DFT results

monoclinic Sn$_{4}$Cu$_{2}$La$_{3}$ (C2/m), Mössbauer signal from 119Sn nuclei | r2SCAN | mean isomer shift δ with respect to CaSnO$_{3}$ or SnO$_{2}$: 1.80 mm/s
monoclinic Bi$_{2}$Sn$_{3}$In$_{7}$ (P2/m), Mössbauer signal from 119Sn nuclei | r2SCAN | mean isomer shift δ with respect to CaSnO$_{3}$ or SnO$_{2}$: 2.82 mm/s
Sn3As2S6 (P-3), 119Sn Mössbauer spectrum | r²SCAN+rVV10 | mean isomer shift δ with respect to CaSnO$_{3}$ or SnO$_{2}$: 3.93 mm/s
Sn2OF2 (C2/m), 119Sn Mössbauer spectrum | r²SCAN+rVV10 | mean isomer shift δ with respect to CaSnO$_{3}$ or SnO$_{2}$: 3.21 mm/s